Simulation summary

| Formula | Space group | Case | Method | Remark | Average electron effective mass [mₑ] | observed |
|---|---|---|---|---|---|---|
| Sb2Si3S9 | P6_3/m | biaxially strained by +2% in the (0001) plane | rev-vdW-DF2 | - | 0.84 | - |
| Cu2Sc4AsPSe4 | C222 | - | PBEsol | doubtful | 1.13 | - |
| R-Nb2O5 | - | uniaxially strained by +2.4% along [001] | vdW-DF3-opt1 | - | 0.73 | unstrained Nb2O5 (phase not stated): electron mass = 3 m_e (density-of-states) |
| Hf2GeSiO8 | P2/m | - | r2SCAN | - | 0.47 | - |
| In2Al4As5Sb | P3m1 | - | PBEsol | - | 0.05 | - |
| Sr2Zr3O8 | C2/m | - | PBEsol | - | 1.22 | - |
| ZrTiNi2Si2 | R3m | - | PBEsol | - | 0.75 | - |
| CaSnS2 | Imma | - | mBEEF | doubtful: the gap is so narrow that the bands may be inverted | 0.08 | - |
| C10H10Br4N2Pt | C2/m | +4.5% shear strain between [001] and [010] | rVV10 | - | 2.81 | - |
| KLi3Ta4O12 | Im-3 | - | PBEsol | doubtful | 0.49 | - |
| PbLa2O4 | Cmcm | - | TASK | - | 0.71 | - |
| Al4SbAs3 | Amm2 | - | WC | - | 0.13 | - |
| Na3LuCl6 | R3 | - | SCAN | - | 0.42 | - |
| C4H6N4O3Se2 | P-1 | - | HSE06+D3(BJ) | - | 2.59 | - |
| C18H12N4 | P-1 | under 2 GPa pressure | rVV10 | - | 0.77 | - |
| delafossite InAgO2 | R-3m | +1.12% shear strain between [1-100] and [11-20] | PBEsol | doubtful: the gap is so narrow that the bands may be inverted | 0.30 | - |